Calculated properties

Crystal & Symmetry & Case & Theory & Remark & Result \\
\hline
TiCo3 & I4/mmm & (100) surface, 3.6 Å film & r²SCAN & doubtful: it includes the strain energy of another functional's geometry & specific surface energy 2.42 J m⁻² \\
AuInBi(11$\bar{2}$0) slab & P3m1, trigonal & 4.7-Å-thick slab & GGA-PBEsol & - & mean distance to the closest neighbouring atom 2.817 Å; distance between the top and bottom atomic planes of the slab 2.731 Å; shortest interatomic distance 2.735 Å \\
Y6RuRh5 & Cmmm & - & GGA-PBEsol & - & wavenumber of the lowest-lying optical phonon at the Brillouin zone centre (negative if imaginary) 88.18 cm^-1 \\
CuAgIn$_{12}$Bi$_{2}$ & I4/mmm, tetragonal & - & GGA-PBEsol & doubtful: the cell and its end members may not have kept one structure & E$_{mix}$ (ref. AgIn$_{6}$Bi and CuIn$_{6}$Bi, both P4/mmm) -1.539 meV/atom \\
WMoS$_{2}$Te$_{2}$ & - & neutral S antisite on the Te site (next to 2 Mo and 1 W) in a sheet, 36-atom simulation cell & LDA & doubtful & electron affinity 3.58 eV \\
Ca$_{2}$Y$_{2}$Au$_{3}$ & R$\bar{3}$m, rhombohedral & - & GGA-PBEsol & - & DOS near E$_{F}$ (about ±0.2 eV) 0.703 states/eV per atom \\
ScGaN2 & C2/m & neutral N vacancy (next to 2 Ga and 4 Sc), 32-atom cell, from the pure elements & LDA & doubtful: it includes the strain energy of another functional's geometry & E$_{f}$ 3.68 eV \\
Zr$_{3}$In$_{2}$Al(110) slab & P4/mmm, tetragonal & 4.4-Å-thick slab & SevenNet-0 (machine-learned potential) & - & specific surface energy 1.37 J m⁻² \\
HfNi$_{2}$Si$_{2}$ & I4/mmm, tetragonal & Ga-on-Ni substitution, 1 in every 10 substituted & TM & - & DOS near E$_{F}$ (about ±0.4 eV) 0.435 states/eV per atom \\
YNb$_{2}$Ge$_{2}$ & Fmmm, orthorhombic & - & PET-OMAD-S (machine-learned potential) & - & atomic volume 19.1 Å3/atom \\
Zn$_{2}$SSe & Pmc2$_{1}$, orthorhombic & Al-on-Zn substitution (site 3 of 4), 1 in every 16 substituted & GGA-PBEsol & - & substitution energy E$_{sub}$ 1.03 eV \\
Ru$_{2}$CuAl$_{3}$(110) slab & P4/mmm, tetragonal & 8.6-Å-thick slab & r²SCAN+SOC & doubtful: it includes the strain energy of another functional's geometry & specific surface energy 2.05 J m⁻² \\